Computed values

r2SCAN gives As2 Ga1 In2 N8 Sc3 in Pm, no. 6 (remark: doubtful: the cell and its end members may not have kept one structure) a mixing energy relative to In2Ga3Sc3N8 and In2As3Sc3N8 in the Pm structure of 80.02 meV/atom.